Task: estimate the r2SCAN+rVV10 result for PtMnO4 [C2/m].
Answer: magnetic moment 0.50 μ_B/atom

Q: What does DFT-LDA give for MnPtCu2 [P4/mmm] (at 2.5 GPa)?
A: The magnetic moment is 1.10 μ_B/atom.